Computed values

compound & system & theory & remark & result \\
\hline
an O vacancy with added N near the interface of amorphous ZrO2 on amorphous Al2O3 & 0.1 Å into the amorphous Al2O3 from interface 1 & r2SCAN meta-GGA & one site in one model; the defect moves or rebonds away from this site; includes a wider rearrangement of the stack; an unsure charge correction; its depth differs with its charge; the same calculation in HSE06 missed its lab check & transition level above valence band of amorphous ZrO2 (+5/+2) 0.89 eV \\
O vacancy near the amorphous ZrO$_{2}$/amorphous SiO$_{2}$ interface & 3.0 Å into the amorphous ZrO2 from interface 2, at a site bonded to 4 Zr & TASK & one site in one model; one charge is only metastable; the glass itself may hold the carrier; a lower structure may be missing; the same calculation in HSE06 missed its lab check & transition level above valence band of amorphous ZrO2 (+2/+1) 4.69 eV \\